[r2SCAN] MoN2 [P-6m2], interstitial Be: lattice volume expansion due to a single beryllium interstitial = 5.5 Å3, net cell magnetic moment change ΔM for one added Be atom = 0.00 μ_B
[r2SCAN+rVV10] LaSbS3 [P21/c], neutral S vacancy, S-rich: defect formation enthalpy ΔH_f = 1.59 eV
[r2SCAN+rVV10] cubic cadmium pyroniobate (Cd2Nb2O7) [No. 227]: B_0 = 169 GPa
[HSE06] orthorhombic K2O4TiZn [No. 29]: magnetic moment per atom = 0.00 μB per atom
[the study of a defect in DD-RSH-CAM (with r2SCAN+rVV10's lattice and size correction)] orthorhombic Ag2SeSnTe2 [No. 36], tin self-interstitial (Sn_i): DD-RSH-CAM donor ionization energy = 0.31 eV, depth of the deepest CTL from the closest band edge (DD-RSH-CAM functional) = 0.31 eV
[HSE06] monoclinic AlAsGa2Te3 [No. 8]: computed bandgap = 0.83 eV
[r2SCAN] trigonal HoLi3P2 [No. 164]: volume per atom = 15.9 Å³ per atom
[r2SCAN] orthorhombic BReTi [No. 63], (010) slab: surface energy σ = 3.48 J/m2
[r2SCAN+U] trigonal Ca24Co5GaO36 [No. 147]: heat of formation = -2.70 eV per atom
[the study of adsorption in HSE06+D4 (starting from r2SCAN's structures)] monoclinic CaNi3Sb2 [No. 12], (100) slab (remark: on one of two sides that nearly tie): H* adsorption energy ΔE_ads (hybrid DFT, HSE06+D4) = -0.49 eV, E_ads(H) − E_ads(CH3) (HSE06+D4) = -1.20 eV
[r2SCAN] trigonal NiP8W [No. 163]: shear elastic modulus = 116 GPa, E = 278 GPa
[r2SCAN, against HSE06's band edges] monoclinic LaTaO4 [P21/c], interstitial Ni: donor ionization energy = 1.15 eV, ionization energy of the deepest defect level, measured from the nearer band edge = 2.04 eV
[r2SCAN] orthorhombic GaNiY [No. 62]: volume per atom = 17.8 Å³ per atom
[r2SCAN] cubic Co2GaSc [No. 225]: rms Fermi velocity = 3.91 10⁵ m/s, ω_p (E ∥ a) = 3.51 eV, Drude plasma frequency for E ∥ b = 3.51 eV, ω_p,c = 3.51 eV
[r2SCAN] orthorhombic AuGa [No. 62], neutral vacant gallium site (Va_Ga): net moment change per monovacancy (ΔM_vac) = 0.00 μ_B
[r2SCAN] triclinic B2O5Pb2 [No. 1], neutral vacant oxygen site (Va_O): net moment change per monovacancy (ΔM_vac) = 0.00 μ_B
[HSEsol] monoclinic Ag16Cd7S32Si8Sn [No. 8]: computed fundamental gap including spin–orbit effects = 2.04 eV, crystallographic density D_x = 4.62 g/cm³, energy above the convex hull of competing phases = 8 meV per atom
[the study of adsorption in HSE06 (starting from r2SCAN's structures)] Sr2MnSn2O8 [C2/m], (100) surface: E_ads of CO (HSE06) = -0.30 eV
[r2SCAN] tetragonal CaHg5Pd [No. 123]: computed bandgap = 0.00 eV
[r2SCAN] hexagonal BNi4Tb [No. 191] (remark: 4f levels left out): computed bandgap = 0.00 eV
[r2SCAN] tetragonal Se3Sr [No. 113], (301) slab: surface energy σ = 0.37 J/m2
[r2SCAN] orthorhombic samarium orthoaluminate (SmAlO3) [No. 62]: heat of formation = -3.61 eV per atom; vs lab value: formation enthalpy -1790 kJ/mol (perovskite, 298 K)
[RPBE] Mn11Pb8 [Pnma], (100) surface: non-dissociative N2 adsorption energy with the RPBE functional = -0.68 eV
[r2SCAN] V2GeN [P63/mmc], neutral Ge vacancy, Ge-rich: defect formation enthalpy ΔH_f = 1.62 eV
[the study of adsorption in HSE06+D4 (starting from r2SCAN+rVV10's structures)] trigonal Sb2Sn2Te5 [No. 164], (0001) slab: O* adsorption energy ΔE_ads (hybrid DFT, HSE06+D4) = 1.87 eV, S* adsorption energy ΔE_ads (hybrid DFT, HSE06+D4) = 0.64 eV, oxygen adsorption energy minus sulfur adsorption energy using HSE06 with the D4 dispersion correction = 1.229 eV
[r2SCAN] hexagonal GdGeZn [No. 194]: volume per atom = 20.6 Å³ per atom
[r2SCAN+rVV10] monoclinic mercury(I) perrhenate (HgReO4) [No. 14]: heat of formation = -1.43 eV per atom
[HSE06] monoclinic Mo2O6Sc [No. 14]: ε(0) = 28.1
[r2SCANh] scheelite SrWO4 [I41/a]: computed minimum direct energy gap = 5.90 eV, crystallographic density D_x = 6.36 g/cm³, energy above the convex hull of competing phases = -123 meV per atom; vs lab value: density 6.35 g/cm³ (scheelite, calculated from X-ray cell)
[r2SCAN] Cs3Zn2F7 [I4/mmm]: shear elastic modulus = 20 GPa, E = 53 GPa
[r2SCAN+rVV10] Cu2CdSiS4 [Pc]: shear elastic modulus = 29 GPa, E = 79 GPa
[RPBE] Ta5Ge3B [P63/mcm], (10-10) surface: RPBE-calculated hydrogen adsorption energy ΔE_H* = -0.857 eV, energy of adsorption of CO (GGA-RPBE) = -1.47 eV, RPBE ΔΔE_ads (H − CO) = 0.61 eV